Calculations on HfCl$_2$ (hafnium dichloride) [No. 42] (keeping the TiCl$_2$ lattice) with HSE06+D3 yield a computed E$_g$ (direct) of 2.277 eV.
With HSE06, we obtain for Sn$_3$PbO$_8$ [No. 6] (ε$_{biax}$ = -2% in the (001) plane) a computed E$_g$ (direct) of 2.104 eV and a median optical transition energy of 9.311 eV.